Computed values

[r²SCAN+rVV10] tetragonal (P42/nmc) ZrO2, clamped to the polar phase's (101) plane at +1% biaxial strain, in its own lowest orientation: mean net Bader charge of Zr = 2.70 e, mean net Bader charge of O = -1.35 e